{"formula": "K2PdNiH6", "sg": "P-3m1, trigonal", "case": "copper replacing nickel, site fraction 1/6", "xc": "PBEsol", "density of states within about 0.4 eV of the Fermi level [states/eV per atom]": 0.124}
{"formula": "Pt3In2", "sg": "P63/mmc, hexagonal", "case": "bismuth replacing platinum, site fraction 1/24", "xc": "optPBE-vdW", "density of states within about 0.4 eV of the Fermi level [states/eV per atom]": 0.293}
{"formula": "Cs2AuCdO", "sg": "P-1", "case": "neutral Au-on-Cd antisite, 30-atom cell", "xc": "r2SCAN", "density of states within about 0.4 eV of the Fermi level [states/eV per atom]": 0.137}
{"formula": "Cu2In3Ga", "sg": "P-4m2", "case": "Sn substituting for In (site 2 of 3), 1 in 12", "xc": "r2SCAN", "density of states within about 0.4 eV of the Fermi level [states/eV per atom]": 0.299}
{"formula": "NiCuS4", "case": "chlorine replacing sulfur (site 2 of 2) in a sheet, site fraction 1/24", "xc": "PBEsol", "density of states within about 0.4 eV of the Fermi level [states/eV per atom]": 0.441}
{"formula": "Cu5ZnO8", "sg": "F-43m, cubic", "xc": "r2SCAN+D4", "density of states within about 0.4 eV of the Fermi level [states/eV per atom]": 0.349, "spin polarisation near the Fermi level [%]": 56.54, "largest spin moment on one atom [μB]": 0.949}
{"formula": "Mo2Cr3Fe", "sg": "R-3m, rhombohedral", "xc": "LDA", "density of states within about 0.4 eV of the Fermi level [states/eV per atom]": 1.385}
{"formula": "D019 Ti3In", "sg": "P63/mmc, hexagonal", "case": "zirconium replacing indium, doped with 25% zirconium", "xc": "r2SCAN+SOC", "density of states within about 0.4 eV of the Fermi level [states/eV per atom]": 1.110}
{"formula": "CrTiHfN3", "sg": "P3m1, trigonal", "case": "neutral hafnium monovacancy, 24-atom simulation cell", "xc": "vdW-DF2", "remark": "not the ground state", "density of states within about 0.4 eV of the Fermi level [states/eV per atom]": 0.308, "spin polarisation near the Fermi level [%]": -9.22, "largest spin moment on one atom [μB]": 2.549}
{"formula": "Hf3Pd12Ag", "sg": "P4/mmm, tetragonal", "case": "neutral palladium monovacancy (site 2 of 5), 32-atom simulation cell", "xc": "GAM", "density of states within about 0.4 eV of the Fermi level [states/eV per atom]": 0.337}
{"formula": "Nb2WMo2S10", "sg": "Cm, monoclinic", "xc": "HSE06+D3(BJ)", "density of states within about 0.4 eV of the Fermi level [states/eV per atom]": 0.242}
{"formula": "Ti5Mo3N4", "sg": "Pmm2, orthorhombic", "case": "tungsten replacing molybdenum (site 1 of 3), site fraction 1/6", "xc": "HSE06", "density of states within about 0.4 eV of the Fermi level [states/eV per atom]": 0.371}
{"formula": "C11b Cr2Al", "case": "sodium replacing chromium, site fraction 1/18", "xc": "r2SCAN+rVV10", "density of states within about 0.4 eV of the Fermi level [states/eV per atom]": 0.711}
{"formula": "W2FeB2", "sg": "P4/mbm, tetragonal", "case": "copper replacing iron, site fraction 1/6", "xc": "HSE06", "density of states within about 0.4 eV of the Fermi level [states/eV per atom]": 0.327, "spin polarisation near the Fermi level [%]": 15.75, "net spin moment of the cell [μB]": 13.26, "largest spin moment on one atom [μB]": 2.750}
{"formula": "Sn2Ge3", "sg": "C2/m", "xc": "PBEsol", "density of states within about 0.4 eV of the Fermi level [states/eV per atom]": 0.125}
{"formula": "HfNb3O8", "sg": "R-3m, rhombohedral", "xc": "PBEsol", "remark": "doubtful: the average over energy may be far from the value at the Fermi level itself, and can even change the other way", "density of states within about 0.4 eV of the Fermi level [states/eV per atom]": 0.638}